DFT results

With r²SCAN, we obtain for ScPd$_2$Cu$_2$ [C2/m] a scandium 3d occupation number per atom of 1.8, a DOS-weighted average of E − E$_F$ over occupied Sc 3d states of -2.66 eV, a palladium 4d occupation number per atom of 9.4, a DOS-weighted average of E − E$_F$ over occupied Pd 4d states of -3.18 eV, a copper 3d occupation number per atom of 9.8 and a DOS-weighted average of E − E$_F$ over occupied Cu 3d states of -2.70 eV.